{"formula": "one Al atom filling a monovacancy 2.2 Å beneath the Rh(111) surface", "xc": "rev-vdW-DF2", "remark": "this method missed its lab check on pure metals", "ΔE_sub (Al from Al(s), Rh to Rh(s)) [eV]": -2.07, "energy of the impurity at this site relative to the same kind of site 4.3 Å deep (negative means more stable here) [eV]": -0.41}
{"formula": "InGaZnO4 in a low-density amorphous state at 5.53 g/cm³", "case": "Ga atom (bonded to 4 O; 2.87 Å from the defect) at interstitial H (charge +1; as a hydroxyl; nearest metals In at 2.5 Å, Zn at 2.6 Å, In at 2.6 Å, Zn at 2.7 Å and Ga at 2.9 Å)", "xc": "r²SCAN", "remark": "such values missed their lab check; a learned potential made the glass; includes a lasting rearrangement of the glass", "⁷¹Ga C_Q [MHz]": -25.0, "EFG asymmetry parameter η": 0.56}